## NaAuPbSe2 (P-1), neutral Se interstitial, 30-atom cell, from the pure elements
r2SCAN results
defect formation enthalpy ΔH$_f$: 0.98 eV

## Zr6BI12 (R-3), neutral B interstitial, 38-atom cell, from the pure elements
PET-OMAD-S (machine-learned potential) results
defect formation enthalpy ΔH$_f$: 0.89 eV

## GaB$_4$P$_5$ (R3m), neutral $\mathrm{Li_{i}}$, 30-atom cell, μ$_i$ = μ$_i$(pure element)
r2SCAN-L results
remark: doubtful: it includes the strain energy of another functional's geometry
defect formation enthalpy ΔH$_f$: 1.18 eV

## Ca$_3$Mg$_7$Zn$_2$ (C2/m), neutral $\mathrm{H_{i}}$, 36-atom cell, μ$_i$ = μ$_i$(pure element)
MACE-MPA-0 (machine-learned potential) results
remark: doubtful: the cell, or its vacuum, may be too small for this result
defect formation enthalpy ΔH$_f$: -0.45 eV

## GeSi6C6Sn (Cm), neutral C vacancy (site 4 of 6), 28-atom cell, from the pure elements
r2SCAN+SOC results
remark: doubtful: it includes the strain energy of another functional's geometry
defect formation enthalpy ΔH$_f$: 4.19 eV

## Ba$_2$RuN$_2$ (I4/mmm), neutral $\mathrm{V_{Ru}}$, 25-atom cell, μ$_i$ = μ$_i$(pure element)
r2SCAN results
defect formation enthalpy ΔH$_f$: 1.81 eV

## RbTlClBr (P4/mmm), neutral $\mathrm{Rb_{i}}$, 32-atom cell, μ$_i$ = μ$_i$(pure element)
MS0 results
remark: doubtful: it includes the strain energy of another functional's geometry
defect formation enthalpy ΔH$_f$: 0.46 eV

## VPt2Pd (P4/mmm), neutral N interstitial, 32-atom cell, from the pure elements
HSE06 results
remark: doubtful: it includes the strain energy of another functional's geometry
defect formation enthalpy ΔH$_f$: 2.69 eV

## Sr$_3$Au$_9$Ag$_2$ (C2/m), neutral $\mathrm{Ag_{Au}}$ (8-fold site), 28-atom cell, μ$_i$ = μ$_i$(pure element)
HSE06 results
remark: doubtful: it includes the strain energy of another functional's geometry
defect formation enthalpy ΔH$_f$: 0.28 eV

## ordered In$_{0.5}$Al$_{0.5}$As$_{0.5}$Sb$_{0.5}$ (P3m1), neutral $\mathrm{In_{Al}}$, 36-atom cell, μ$_i$ = μ$_i$(pure element)
r2SCAN results
defect formation enthalpy ΔH$_f$: 0.29 eV

## Na2MnSiO4 (Pc), neutral Na vacancy (site 2 of 2), 32-atom cell, from the pure elements
HSE06 results
remark: doubtful: it includes the strain energy of another functional's geometry
defect formation enthalpy ΔH$_f$: 3.72 eV

## ordered Cd$_{0.5}$Hg$_{0.5}$Se$_{0.75}$Te$_{0.25}$ (P3m1), neutral $\mathrm{H_{i}}$, 32-atom cell, μ$_i$ = μ$_i$(pure element)
PBEsol results
remark: doubtful: the cell, or its vacuum, may be too small for this result
defect formation enthalpy ΔH$_f$: 0.92 eV